compound & space group & case & measured & method & remark & result \\
\hline
Cs3H5Zn & I4/mcm & Zn(i) center, equilibrated with the crystal's decomposition phases & - & r2SCAN with HSE06 band edges & further charges may be stable & E_f(q = +2, E_F = E_VBM) -1.78 eV; E_f(q = 0, E_F = E_VBM) 2.47 eV; E_f(q = -1, E_F = E_VBM) 5.71 eV; E_f(q = -2, E_F = E_VBM) 9.68 eV \\
Sr3Al2Ge2 & Immm & dilute Au solute & - & r²SCAN & it replaces Al & solution energy E_sol at solute saturation 0.12 eV; volume change of the host lattice 2.5 Å³ per solute atom \\
ScVO2(SeO3)2 & P21/c & interstitial Sc, in the growth that favours it most & - & r2SCAN with HSE06 band edges & further charges may be stable & E_f(q = +3, E_F = E_VBM) -2.24 eV; E_f(q = +2, E_F = E_VBM) -0.09 eV; E_f(q = +1, E_F = E_VBM) 1.79 eV; E_f(q = 0, E_F = E_VBM) 4.16 eV \\
BaF5Sb (010) surface & Pbcm & terminated by 2 F over Sb, from the bulk band edges & - & HSE06 & - & conduction band minimum below the vacuum level 1.6 eV \\
LaPd0.5V0.5O3 & Pnma & disordered solid solution & - & r2SCAN+U & - & volume 14 Å^3/atom \\
Ga4S7Sn & Pc & Va(Sn) center, at the allowed chemical potentials that minimize its formation energy & - & r2SCAN with HSE06 band edges & further charges may be stable & E_f(q = +2, E_F = E_VBM) 1.12 eV; E_f(q = 0, E_F = E_VBM) 2.25 eV; E_f(q = -1, E_F = E_VBM) 2.69 eV; E_f(q = -2, E_F = E_VBM) 3.94 eV \\
Cu2HgS2SiTe2 & C2 & Eu(Hg) center, at the allowed chemical potentials that minimize its formation energy & - & r2SCAN with HSE06 band edges & - & midgap formation energy 0.70 eV \\
SnSbSe3 & P21/m & (10-1) surface, ending in Se over Sn & - & r2SCAN+rVV10 & - & E_vac − E_F 5.1 eV \\
Ce4S22Tm11 (001) surface & C2/m & terminated by a half-occupied layer of S over S and 2 S & - & r²SCAN & - & E_vac − E_F 4.4 eV \\
AgCuGa2O4 & P-6m2 & Co(Cu) center & - & r2SCAN with HSE06 band edges & - & unpaired electron number in the q = +1 state 3; unpaired electron number in the q = 0 state 2 \\
low quartz (silica) & - & (H(i) + Va(Si)) complex & - & HSE06 & shallow levels aren't counted & max. stable charge state 1 e \\
AgInSTe (11-1) surface & Cc & terminated by Te over In, Te and In, from the bulk band edges & - & HSE06 & - & conduction band minimum below the vacuum level 4.5 eV \\
lanthanum fluoride selenide & P63/mmc & Va(La) center & - & HSE06 & - & transition level ε(2+/+) measured from the VBM 0.05 eV; transition level ε(2+/+) measured down from the CBM 2.58 eV; transition level ε(+/3-) measured from the VBM 1.13 eV; transition level ε(+/3-) measured down from the CBM 1.49 eV \\
yttrium oxynitrate & Aem2 & - & - & r2SCAN+rVV10 & - & theoretical minimum vertical gap between the valence and conduction bands 3.44 eV \\
alpha-copper pyrophosphate (110) surface & - & terminated by 3 O over Cu & - & r²SCAN & - & γ_surf 0.6 J m⁻² \\
B6Co21Ga2 (110) surface & Fm-3m & terminated by 5 Co over 2 B and, on the other side, terminated by Co7Ga2B2 over Co & - & r²SCAN & - & averaged surface energy E_surf 2.49 J m⁻²; mean tensile surface stress averaged over in-plane directions 1.8 N/m \\
CaMn3Br8 & R-3m & - & - & r2SCAN+U+rVV10 & - & minimum manganese–bromine bond distance d_min 2.71 Å; minimum calcium–bromine bond distance d_min 2.85 Å \\
Ba6In5N & R-3c & neutral Ba vacancy, Ba-rich & - & r²SCAN & - & defect formation energy 1.6 eV \\
hexagonal rubidium magnesium fluoride & P63/mmc & F(i) center & - & HSE06 & - & transition level ε(+/0) measured from the VBM 1.26 eV; transition level ε(+/0) measured down from the CBM 8.04 eV; transition level ε(0/-) measured from the VBM 3.08 eV; transition level ε(0/-) measured down from the CBM 6.22 eV \\
ordered GeSe0.875S0.125 & P-1 & Va(Se) center, Wyckoff site 2i, x = 0.39, y = 0.41, z = 0.65 & - & r2SCAN+rVV10 with HSE06 band edges & further charges may be stable & photoluminescence linewidth at room temperature for recombination of a conduction-band electron with the defect in charge state +2 0.36 eV \\
VBi & Pmma & - & - & r2SCAN+rVV10 & - & monolayer thickness between outermost atomic centers 5.19 Å; bulk interlayer spacing 7.90 Å; nearest atom-pair distance across the interlayer gap 3.82 Å \\
S3SiSn (010) surface & P21/c & terminated by S over Sn, from the bulk band edges & - & r2SCAN+rVV10 & - & conduction band minimum below the vacuum level 3.8 eV \\
cubic scandium oxide & Ia-3 & (Va(Sc) + Va(O)) complex & - & PBE0 & the host may rearrange around v_O–v_Sc(+2) & binding energy of the complex (Va(O)²⁺ + Va(Sc)⁰ → (Va(O)-Va(Sc))²⁺, energy released on pairing) 1.41 eV \\
β-silicon nitride & P63/m & In hopping between interstitial positions, q=+1 & - & HSE06 & - & E_mig along [0 0 1] 0.05 eV \\
AgNb3O8 (011) surface & Ibam & terminated by O over O & - & r²SCAN & - & γ_surf 0.8 J m⁻² \\
barium tetragermanate (10-11) surface & P321 & terminated by a half-occupied layer of O over Ge, from the bulk band edges & - & r²SCAN & - & conduction band minimum below the vacuum level 4.0 eV \\
magnesium tetraborate (110) surface & Cmcm & terminated by BO over 3 O, from the bulk band edges & - & r²SCAN & - & conduction band minimum below the vacuum level -0.7 eV \\
AgCaSbTe3 & P21/m & Sr(Ag) center, at the allowed chemical potentials that minimize its formation energy & - & r2SCAN+rVV10 with HSE06 band edges & - & E_f(q = +1, E_F = E_VBM) 1.37 eV; E_f(q = -1, E_F = E_VBM) 3.32 eV \\
4H-SnS2 & P63mc & (0001) surface, ending in S over Sn, from the bulk band edges & SnS2 (P-3m1): electron affinity = 4.16 eV (single crystal, 300 K, slight surface contamination, possible band bending, XPS and IPES) & HSE06 & - & conduction band minimum below the vacuum level 5.2 eV \\
Fe5NiO8 (10-11) surface & R-3m & terminated by a half-occupied layer of Fe over Fe and 4 O & - & r²SCAN & - & local moment on the iron atoms nearest the surface 3.11 μB; local moment on the nickel atoms nearest the surface 1.58 μB \\
NaP & P212121 & O on P's site, site 4a at 0.15 0.18 0.12, in the growth that favours it most & - & r2SCAN with HSE06 band edges & - & midgap formation energy 2.27 eV \\
IGZO & P2/m & (Va(In) + Li(Zn)) complex, chemically ordered alloy & - & HSE06 & Li_Zn–v_In can rearrange into a lower defect & metastable transition level ε(2-/3-) measured from the VBM 1.43 eV; metastable transition level ε(2-/3-) measured down from the CBM 1.55 eV \\